| formula | space group | theory | r2SCAN electron-phonon coupling strength |
|---|---|---|---|
| Zr6RuPbSe | P-6 | linear response in r2SCAN | 0.61 |
| Lu3Th | Pm-3m | linear response in r2SCAN | 0.61 |
| PbThSe | P4/nmm | linear response in r2SCAN | 0.22 |
| LiPtBe2 | Fm-3m | linear response in r2SCAN | 0.63 |
| Th4Si3Te2 | P-3m1 | linear response in r2SCAN | 0.27 |
| Y3Sc6Tl2PbC3 | P4/mmm | linear response in r2SCAN | 0.11 |
| Ca3Hg2 | P4/mbm | linear response in r2SCAN | 0.35 |
| IrPtP | F-43m | linear response in r2SCAN | 1.29 |